DFT results

Q: What does r²SCAN give for W diffusion along the Σ3 (110) twist grain boundary in bcc Mo (remark: this method missed its lab check)?
A: The segregation energy relative to the most stable site in bulk Mo (negative = favourable) is 0.01 eV.

Q: What does r²SCAN give for Re diffusion along the coincidence-site-lattice interface between Mo(110) and Ti-terminated TiN(111) (lattices matched 14:13 by surface cells, in-plane rotation 0.8°, TiN lattice strained to fit by 0.2% and -2.7%) (remark: this method missed its lab check; an idealized interface)?
A: The segregation energy relative to the most stable site in bulk Mo (negative = favourable) is -0.32 eV.